Calculated properties

Within MACE-MPA-0 (machine-learned potential), NiAg8 (space group I4/mmm) is found to have a bulk modulus of 88 GPa.

Within DFT-PBEsol, RuSrO4F (space group C2/m) (in the CaRuO4F lattice) is found to have a lowest optical phonon at the zone centre (negative if imaginary) of -54.31 cm⁻¹.